Simulation summary

Within PBE, A15 Mo3Ga (at p = 3 GPa) is found to have a N(E) within ~0.2 eV of EF of 0.464 states/eV per atom.